Simulation summary

the GaO + F channel of gas-phase GaOF dissociation was studied in PBE0-D3(BJ)//ωB97X-D3(BJ) (remark: not checked against measurements), where its bond dissociation energy at 0 K equals 4.49 eV.